Calculated properties

La4Mn5Si4O22 (C2/m) | HSE | calculated Eg: 2.30 eV
Pt2SbS4 (I41/a) | HSE | calculated Eg: 0.00 eV
CaMgRu2Ge2 (P4mm) | HSE | calculated Eg: 0.00 eV
La2PtAu (Amm2) | r²SCAN | calculated Eg: 0.00 eV